Simulation summary

trigonal CaZn$_7$O$_8$ in P3m1 was studied in DFT (PBEsol), where its formation energy equals -1.7 eV/atom.

trigonal ZrSn$_2$Se$_6$ in P-31m was studied in r2SCAN+D3(BJ), where its formation energy equals -0.7 eV/atom.

Within SevenNet-l3i5 (machine-learned potential), eta-carbide-type Ti$_4$Cu$_2$O is found to have a formation energy of -0.9 eV/atom.

tetragonal WIr$_2$Al in P4/mmm was studied in DFT (r2SCAN), where its formation energy equals -0.7 eV/atom.

Within DFT (PBEsol), tetragonal Zr$_5$Fe$_4$Rh in P4/mmm is found to have a formation energy of -0.3 eV/atom.

triclinic Co$_2$NiPt$_7$Cu$_6$ in P1 was studied in MACE-MPA-0 (machine-learned potential), where its formation energy equals 0.0 eV/atom.

Li2MgZrSe2S2 in P2/m was studied in DFT (PBEsol), where its formation energy equals -1.4 eV/atom.

ZrTi3Co4Ge4 in Cm was studied in hybrid DFT (HSE06), where its formation energy equals -0.4 eV/atom.

Within DFT-LDA, Au3Cu in Pmmm (remark: doubtful: it includes the strain energy of another functional's geometry) is found to have a formation energy of 0.0 eV/atom. In the lab, Au3Cu (phase not stated) shows a formation enthalpy of -16.1 kJ/mol (298 K).

Within hybrid DFT (HSE06), monoclinic Pt$_2$Ni$_5$Al$_7$ in P2/m (remark: doubtful: it includes the strain energy of another functional's geometry) is found to have a formation energy of -0.8 eV/atom.

cubic Sc$_2$Pd in Fd-3m was studied in DFT (r2SCAN), where its formation energy equals -0.7 eV/atom.

Within DFT (PBEsol), monoclinic Sb$_4$As$_2$Se$_3$ in C2/m is found to have a formation energy of -0.1 eV/atom.

Within PET-OMat-S (machine-learned potential), Pd4Se7S in P3m1 (remark: doubtful: it includes the strain energy of another functional's geometry) is found to have a formation energy of -0.3 eV/atom.

orthorhombic PtTe$_2$ in Pnma was studied in PET-OMAD-S (machine-learned potential), where its formation energy equals -0.3 eV/atom. In the lab, PtTe2 (P-3m1) shows a formation enthalpy of -14 kcal/mol (298 K).

monoclinic Cu$_2$HgGeTe$_3$S in Cm was studied in DFT (r2SCAN), where its formation energy equals -0.2 eV/atom.

Within PET-OMat-S+D3(BJ) (machine-learned potential), orthorhombic Ca$_2$Pb in Pnma is found to have a formation energy of -0.6 eV/atom. When it is measured, the formation enthalpy is -215.48 kJ/mol (298 K).